[rVV10] trigonal Mg2Al2S2Se3 [P-3m1, no. 164], two-dimensional (2D) nanosheet, layer count 1: VBM depth below vacuum = 4.9 eV
[DFT (PBEsol)] orthorhombic BeHg2S3 [Cmc21, no. 36]: V/N = 21 Å^3/atom
[PET-OMAD-S (machine-learned potential)] hexagonal Ba2Sr3InGa5 [P-6m2, no. 187], Cd substituting for Ga (3-fold site), substitution level 1/20: energy of substitution = 0.5 eV
[HSE06 hybrid DFT] NbPd8 [I4/mmm], (100) surface, 4.1 Å film: average DOS within approximately ±0.2 eV of the Fermi level = 0.539 states/eV per atom